First-principles data

When Zn2Be3Si5N10 [I-4] is calculated with r2SCAN meta-GGA, the ρ_calc is 4.00 g/cc, the signed distance to the hull of all other phases (positive above) is 48 meV per atom and the cohesion energy is 5.46 eV atom⁻¹.
When chalcopyrite CuAlS2 [I-42d] is calculated with HSE06's gap, shifted by Allen-Heine-Cardona theory (r2SCAN) and a learned potential's expansion (of a structure that only it relaxed), the 300 K electronic band gap with lattice vibrations treated in r²SCAN is 3.02 eV.
We ran r2SCAN meta-GGA on trigonal Li1 N3 Nb6 S6 [P-31m] and found that its theoretical E_gap is 0.00 eV.
We ran r2SCAN+D4 on SbTe2 [P-3m1] and found that its formation energy is -0.04 eV atom⁻¹.
We ran r2SCAN meta-GGA on cubic Ca3 In1 Te4 [Pm-3m] and found that its magnetic moment per atom is 0.00 μB/atom.
We ran r2SCAN+rVV10 on monoclinic N1 Sb3 Th1 [P2_1/m] and found that its cell volume per atom is 26.2 A^3/atom.
We ran r2SCAN+rVV10 on the (001) surface of PbO [P4/n] and found that its ionization energy (IE) calculated with a semilocal XC functional is 4.28 eV and its CBM depth below vacuum (semi-local functional) is 2.63 eV.
We ran r2SCAN meta-GGA on the (110) surface plane of monoclinic Bi1 O2 [C2/c] (remark: may be polar) and found that its surface energy σ is 1.06 J m⁻².
We ran r2SCAN (on a learned potential's structures, which DFT didn't relax again where its forces were small, with any size correction from that potential's own relaxations) on orthorhombic Ag1 F3 Ni1 [Pnma] (ion: F, by: vacancy, directions: 3) and found that its 3D F vacancy migration barrier is 0.57 eV.
We ran r2SCAN+rVV10 on Sr3LaSbTe3 [P4/mmm] and found that its magnetic moment per atom is 0.00 μB/atom.
When Li2H4TeO6 [C2/c] is calculated with r2SCAN+rVV10, the ρ_calc is 3.75 g/cc, the signed distance to the hull of all other phases (positive above) is -12 meV per atom and the cohesion energy is 3.91 eV atom⁻¹.
We ran r2SCAN meta-GGA on tetragonal Mo1 Pt5 Si1 [P4/mmm] and found that its magnetic moment per atom is 0.24 μB/atom.